First-principles data

## amorphous Ta2O5 with 4.7 OH per nm², MoCl5 adsorbed on a full inhibitor layer of acetylacetone (enol) (bound by Hacac + OH* → C5H7O2* + H2O; 3.1 per nm²), less one molecule per cell,, 1.27 nm² cell, gas at 10 Pa
transition-state theory on rev-vdW-DF2//r2SCAN+rVV10 results
remark: not checked against measurements; one patch of a glass that a learned potential made; the slab has a lower form; with estimated vibrations
log10 of the equilibrium fractional coverage by the intact molecule, ignoring reactions (400 °C): -4.1

## pristine W(110), MoCl5 adsorbed on a full inhibitor layer of butyl(dimethylamino)dimethylsilane (bound by SiMe2(nBu)(NMe2) → SiC8H20N* + ½ H2; 2.0 per nm²), less one molecule per cell,, 1.48 nm² supercell, gas pressure 10 Pa
transition-state theory on optB88-vdW//r2SCAN+rVV10 results
remark: not checked against measurements; its electronic state is in doubt; with estimated vibrations
log10 of the equilibrium fractional coverage by the intact molecule, ignoring reactions (400 °C): 0.0

## pristine Cu(111), dicarbonyl(cyclopentadienyl)(ethyl)ruthenium adsorbed, 0.88 nm² supercell, gas pressure 10 Pa
transition-state theory on rev-vdW-DF2//r2SCAN+rVV10 results
remark: this method missed its lab check on desorption
log10 of the equilibrium fractional coverage by the intact molecule, ignoring reactions (250 °C): -7.7

## bare Mo(110), pivalic acid adsorbed, 1.12 nm² cell, gas at 10 Pa
transition-state theory on r2SCAN+rVV10 results
log10 of the equilibrium fractional coverage by the intact molecule, ignoring reactions (250 °C): 0.0